| Compound | Case | Theory | Remark | Result |
|---|---|---|---|---|
| aminated monoclinic HfO2(001) (bridging NH2: 3.8 nm⁻², bridging OH: 3.8 nm⁻²) | O atom (bonded to H and C; donating an H bond to O) of intact adsorbed HCOOH, coverage 0.95 per nm² | r2SCAN+rVV10 | the surface is metastable, as it has a lower form; at best metastable, as a reacted form is lower | r(O-H) 1.03 Å; r(O-C) 1.30 Å; hydrogen-bond distance from the donated H to the O acceptor 1.57 Å; z coordinate relative to the highest non-hydrogen atom of the slab without adsorbate 1.7 Å |
| amorphous SiO2 with 4.1 OH groups/nm² | surface O atom (bonded to H and Si, and to Zr of the adsorbate; 0.6 Å below the adsorbate-free surface's top heavy atom) beside the adsorbed product of the step O-H* + (O)2Zr(NMe2)2* → (O)3Zr(NMe2)* + HNMe2 (earlier: Zr(NMe2)4 binds at O-H and loses NMe2 as HNMe2, then the grafted group loses NMe2 as HNMe2 to another O-H), coverage 0.69 per nm² | r2SCAN+rVV10 | one small patch, and a learned potential made the glass; the surface is metastable, as it has a lower form; the product may have lower forms | r(O-H) 0.97 Å; r(O-Si) 1.65 Å; bond length between surface O and adsorbate Zr 2.36 Å |